DFT results

PET-OMAD-S (machine-learned potential) gives a neutral Sb-on-In antisite in In2SbBi [P-4m2] (32-atom cell, from the pure elements) a formation enthalpy of 0.8 eV.
r²SCAN+D4 predicts that a neutral vacant oxygen site (VO) (site 4 of 4) in Rb4CuSi2O7 [No. 2] (28-atom cell) has a cell spin magnetic moment of 2 μB and a maximum atom-resolved spin moment of 0.619 μB.
hybrid DFT (HSE06) gives a Fe4Pt2Pd3(100) slab [No. 12] (16.0 Å film) a workfunction of 4.2 eV.
DFT (r2SCAN) predicts that a Sr4Au2N(100) slab [No. 139] (7.6 Å film) has a workfunction of 2.5 eV.
DFT (r2SCAN) predicts that a (110) film of GdHg (about 13 Å thick, with Mn for the outermost Gd) has a magnetization M of 3.2 Bohr magnetons per atom.
DFT (r2SCAN) predicts that neutral aluminum on the cobalt site (AlCo) in CoNi2AgAl4 [No. 123] (32-atom cell) has an average outward displacement of the defect's nearest neighbors of 0.102 Å and a largest displacement magnitude among host-lattice atoms of 0.106 Å.
rVV10 gives ordered Sn0.8Ge0.2S0.2Se1.8 [No. 1] a theoretical HOMO-LUMO energy gap ΔEHL of 0.000 eV.
WC gives the (100) surface of Rh2InSn [I4/mmm] (4.4 Å film) a workfunction of 4.4 eV.